At the PBE level, ordered FeS0.5Se0.5 [P21/m, monoclinic] (-3% uniaxial strain along [100]) shows a maximum first-shell Fe–neighbour separation r_max of 2.728 Å and an avg. transverse strain ε_T of 1.114 %.

According to SevenNet-0 (machine-learned potential), AuAgO [F-43m, cubic] has a heat of formation of 0.33 eV/atom.

At the GFN1-xTB (tight binding) level, ordered Sn0.5Ge0.25Si0.25 [R3m, rhombohedral] (at 0.5 GPa) (remark: without LO-TO splitting) shows a highest Γ-point phonon frequency of 393 cm-1.

According to PBE, Ga4N3As [Pmm2, orthorhombic] has a maximum first-shell N–neighbour separation r_max of 2.055 Å.